First-principles data

* Si4GeCSn2 (Cm), -0.75% biaxial strain in the (001) plane: revPBE+D3(BJ) electronic density of states near the Fermi level (within about 0.2 eV) 0.104 states/eV per atom